Simulation summary

hcp Li (space group P63/mmc)
functional: RPA@r2SCAN
remark: doubtful: it includes the strain energy of another functional's geometry
energy relative to bcc: -8.39 meV per atom

Pd
functional: AM05
remark: doubtful: it includes the strain energy of another functional's geometry
energy relative to bcc: -56.58 meV per atom